Calculated properties

crystal & symmetry & system & method & computed energy gap [eV] \\
\hline
COSe & R3m & using the COS cell parameters & LC-ωPBE & 10.32 \\